Simulation summary

Q: What does PET-OMat-S (machine-learned potential) give for cubic nickel silver selenide Ni$_4$AgSe$_8$ in F$\bar{4}$3m?
A: The VRH shear modulus G is 19.53 GPa, the isotropic Young's modulus in the Voigt–Reuss–Hill (VRH) scheme is 52.71 GPa, the elastic stiffness c11 is 76.86 GPa, the elastic stiffness c12 is 48.98 GPa, the elastic stiffness c44 is 24.48 GPa and the ν$_H$ is 0.349.

Task: estimate the PBEsol result for cubic barium titanium oxide Ba$_3$TiO$_5$ in P$\bar{4}$3m.
Answer: ΔH$_f$ -2.96 eV per atom

Q: What does PET-MAD-S 1.6+D3(BJ) (machine-learned potential) give for KRb3Li4Te4 in I4mm (-1% biaxial strain in the (001) plane)?
A: The V/N is 30.4 Å³ per atom.

Task: estimate the PET-OMat-S (machine-learned potential) result for tetragonal intermetallic MnPd$_9$Au$_2$ in P4/mmm.
Answer: ΔH$_f$ -0.13 eV per atom

Q: What does LDA give for C6Cl4S6Ru2 in C2/m (at 2 GPa)?
A: The conduction-band effective mass is 0.84 mₑ.

Task: estimate the PBEsol result for orthorhombic lithium copper sulfide LiCuS in Cmcm.
Answer: orientationally averaged effective hole mass (harmonic average) 0.305 mₑ

Q: What does HSE06 give for In5Te6 in C2/m (-1.5% biaxial strain in the (010) plane)?
A: The calculated energy band gap is 0.00 eV.

Task: estimate the SevenNet-l3i5 (machine-learned potential) result for trigonal zirconium iron aluminum oxide Zr$_4$FeAl$_2$O in P$\bar{3}$m1.
Answer: elastic stiffness c11 164.3 GPa, elastic stiffness c12 111.6 GPa, elastic stiffness c13 85.70 GPa, elastic stiffness c33 251.8 GPa and elastic stiffness c44 -82.23 GPa

Task: estimate the WC result for monoclinic platinum nickel germanide PtNiGe$_2$ in Pm.
Answer: density of states within about 0.4 eV of the Fermi energy 0.323 states/eV per atom

Task: estimate the vdW-DF2 result for ZrNb2Mn in P4/mmm.
Answer: compression modulus 142 GPa

Task: estimate the PBEsol result for tetragonal intermetallic Co$_3$CuAg$_4$ in P4/mmm.
Answer: calculated energy band gap 0.00 eV

Task: estimate the r2SCAN result for Zr6CuGa2 in P-62m.
Answer: D$_{calc}$ 6.849 g/cm^3, mean nearest-neighbour (NN) spacing 2.815 Å, lattice parameter a 7.818 Å, lattice constant c 3.437 Å and mean distance between the Zr site and its first-shell neighbors 3.094 Å

Q: What does HISS give for RhAg6 in I4/mmm?
A: The density of states within about 0.2 eV of the Fermi energy is 0.242 states/eV per atom, the spin polarization ratio near the Fermi energy is -18.48 % and the highest spin magnetic moment among all atomic sites is 1.375 Bohr magnetons.

Q: What does optB86b-vdW give for tetragonal intermetallic PtPdLiGa in P4mm?
A: The density of states within about 0.2 eV of the Fermi energy is 0.289 states/eV per atom and the ⟨v$_F$⟩ is 6.762 10⁵ m/s.

Task: estimate the PBEsol result for tetragonal gadolinium scandium zinc nitride GdSc$_2$ZnN in P4/mmm (P = 5 GPa).
Answer: total magnetic moment per atom 1.48 Bohr magnetons per atom

Q: What does vdW-DF-cx give for tetragonal intermetallic TaCo$_3$ in I4/mmm (keeping the TaIr$_3$ lattice)?
A: The calculated energy band gap is 0.00 eV.

Q: What does EAM (force field) give for rhombohedral intermetallic Ti$_2$CoCuAl$_4$ in R$\bar{3}$m (biaxially strained by -1% in the (11$\bar{2}$0) plane)?
A: The V/N is 15.9 Å³ per atom.

Task: estimate the HSE06 result for rhombohedral lithium aluminum tantalum oxide LiAl$_2$TaO$_6$ in R$\bar{3}$.
Answer: ΔH$_f$ -2.89 eV per atom

Q: What does MGGAC give for trigonal Sn$_3$VS$_2$Se$_6$ in P3m1?
A: The density of states within about 0.4 eV of the Fermi energy is 0.282 states/eV per atom, the spin polarization ratio near the Fermi energy is 75.89 % and the highest spin magnetic moment among all atomic sites is 1.710 Bohr magnetons.

Task: estimate the HSE06 result for hexagonal scandium titanium oxide Sc$_2$TiO in P6$_3$/mmc.
Answer: calculated energy band gap 0.00 eV

Task: estimate the r2SCAN result for PtCu3Al3 in R3m.
Answer: density of states within about 0.2 eV of the Fermi energy 0.340 states/eV per atom

Q: What does r²SCAN+rVV10 give for Co5Ga4Al in P4/mmm (+0.75% uniaxial strain along [110])?
A: The V/N is 11.4 Å³ per atom.

Task: estimate the r2SCAN result for tetragonal intermetallic Sc$_2$Pd$_9$Ga in P4/mmm.
Answer: elastic stiffness c33 204.2 GPa, elastic stiffness c44 86.09 GPa, ν$_H$ 0.347, aggregate compressional wave velocity V$_P$ 4.864 km s⁻¹, polycrystalline transverse sound velocity 2.353 km s⁻¹ and elastic Debye temperature θ$_D$ 316.8 K

Task: estimate the vdW-DF-cx result for Ba3Sc2HfO9 in P-3m1.
Answer: density of states within about 0.4 eV of the Fermi energy 0.795 states/eV per atom

Task: estimate the PET-OMAD-S (machine-learned potential) result for tetragonal intermetallic TaRuCo$_2$ in P4/mmm (remark: without LO-TO splitting).
Answer: highest Γ-point phonon frequency 249 cm^-1

Q: What does CHGNet 0.3.0 (machine-learned potential) give for tetragonal lanthanum chromium aluminum oxide La$_2$CrAlO$_6$ in P4/mmm (remark: not the ground state)?
A: The minimum optical phonon frequency ω$_{min}$ at the Γ point (imaginary modes negative) is -175.4 cm^-1.

Task: estimate the HSE06 result for monoclinic Al$_3$Ga$_3$S$_6$TeSe$_2$ in Cm (biaxially strained by +1% in the (001) plane).
Answer: calculated minimum direct band gap 1.718 eV, orientationally averaged effective hole mass (harmonic average) 0.775 mₑ, energy relative to the unstrained structure 1.042 meV per atom and direction-averaged in-plane stress σ$_{ip}$ (positive for tension) 0.786 GPa

Task: estimate the AM05 result for Zr2PdNiCu2In2 in P-4m2.
Answer: density of states within about 0.2 eV of the Fermi energy 0.423 states/eV per atom

Q: What does r²SCAN+rVV10 give for Y2Ni3SnGe4 in P-4m2?
A: The calculated energy band gap is 0.00 eV.

Task: estimate the PBEsol result for WCu3Ni4 in I4/mmm.
Answer: calculated energy band gap 0.00 eV

Task: estimate the LMBJ result for orthorhombic lithium magnesium iron oxide LiMgFeO$_3$ in Imm2.
Answer: total magnetic moment per atom 0.00 Bohr magnetons per atom

Q: What does HSE06+D3 give for monoclinic TeAsI in P2$_1$/m (biaxially strained by +1.2% in the (100) plane)?
A: The conduction-band effective mass is 0.27 mₑ.